Calculated properties

gaseous MeSO3H, name: methanesulfonic acid | G0W0@ωB97X-D3(BJ)//ωB97X-D3(BJ) (remark: not checked against measurements) | binding energy of occupied level 11 (counted from the highest, with levels of like energy grouped): 21.7 eV | binding energy of occupied level 12 (counted from the highest, with levels of like energy grouped): 25.4 eV | binding energy of occupied level 13 (counted from the highest, with levels of like energy grouped): 31.8 eV | binding energy of occupied level 14 (counted from the highest, with levels of like energy grouped): 32.8 eV | binding energy of occupied level 15 (counted from the highest, with levels of like energy grouped): 35.6 eV